Calculated properties

formula, system, method, remark, 0 K bond dissociation energy [eV]
gas-phase dissociation SnH2(NMe3) → SnH2 + NMe3, -, r2SCAN-D4//ωB97X-D3(BJ), not checked against measurements, 1.09
reaction MoOClBr(g) → MoOCl(g) + Br(g), -, B2GP-PLYP-D3(BJ)//ωB97X-D3(BJ), not checked against measurements, 3.88
the gas-phase dissociation Sn(OMe) → Sn + OCH3, -, PBE0-D3(BJ)//ωB97X-D3(BJ), not checked against measurements; an atom's spin-orbit lowering may be too small, 2.99
reaction Co(CO)2(NO)(PH3)(g) → Co(CO)(NO)(PH3)(g) + CO(g), -, r2SCAN-D4//ωB97X-D3(BJ), not checked against measurements, 2.03
reaction W(CO)(NO)(g) → W(NO)(g) + CO(g), -, PBE0-D3(BJ)//ωB97X-D3(BJ), not checked against measurements; a ground state's spin is unsure, 1.76
the gas-phase dissociation TaPhF4 → TaF4 + Ph, -, B2GP-PLYP-D3(BJ)//ωB97X-D3(BJ), not checked against measurements, 3.68
gas-phase dissociation BMe(NMe2) → BMe + NMe2, -, r2SCAN-D4//ωB97X-D3(BJ), not checked against measurements, 4.33
gas-phase dissociation n-C6H14 → CH3CH2CH2CH2CH2 + CH3, parent molecule: hexane, B2GP-PLYP-D3(BJ)//ωB97X-D3(BJ), not checked against measurements, 3.69
Ru(CO) → Ru + CO (gas phase), -, PBE0-D3(BJ)//ωB97X-D3(BJ), not checked against measurements; an atom's spin-orbit lowering may be too small, 2.12
gas-phase dissociation BuPO3H2 → CH3CH2CH2CH2PO2OH + H, parent molecule: butylphosphonic acid, r2SCAN-D4//ωB97X-D3(BJ), not checked against measurements, 4.42
gas-phase dissociation P(OEt)3 → P(OEt)2 + OEt, -, r2SCAN-D4//ωB97X-D3(BJ), not checked against measurements; a structure keeps a stray imaginary mode, 3.63
reaction WI3(g) → WI2(g) + I(g), -, PBE0-D3(BJ)//ωB97X-D3(BJ), not checked against measurements, 3.10